harmonic transition-state theory on RPBE//rev-vdW-DF2 gives CH3OH(ads) → CH2OH(ads) + H(ads) on Ru(0001) at an O precoverage of 5.9 nm⁻² (periodic surface cell of 1.02 square nanometres) (remark: the barrier may be too high, as the path starts above the reactants' lowest state; any barrier to entering the layer is left out) a log10 of the reaction probability per collision from the gas (300 °C, if the layer doesn't block it) of -11.7.

harmonic transition-state theory on optB88-vdW//rev-vdW-DF2 predicts that (CH3)3CNH2* → CH3C(CH2)(CH3)NH2* + H* on Cp-precovered Rh(111) (1.9 Cp/nm²) (periodic surface cell of 1.57 square nanometres) (remark: the same calculation in rev-vdW-DF2 missed its lab check on clean surfaces' barriers; any barrier to entering the layer is left out; may be too fast, as any rise to the separated fragments isn't counted) has a log10 of the reaction probability per collision from the gas (300 °C, if the layer doesn't block it) of -0.4.

harmonic transition-state theory on RPBE//rev-vdW-DF2 gives the reaction HI* → H* + I* on Ir(111) precovered with 7.8 Cl per nm² (1.03 nm² cell) (remark: the search may have missed a lower arrangement of the layer; any barrier to entering the layer is left out) a log10 of the reaction probability per collision from the gas (300 °C, if the layer doesn't block it) of -10.2.